BEEF-vdW predicts that Al2InB3P3Sb3 (P31m) has a volume of 20.7 Å³ per atom.
GGA-PBEsol predicts that a neutral magnesium vacancy in Mg2Rh2Al (P4/mbm) (40-atom supercell, referenced to the pure elements) has a formation energy of 2.61 eV.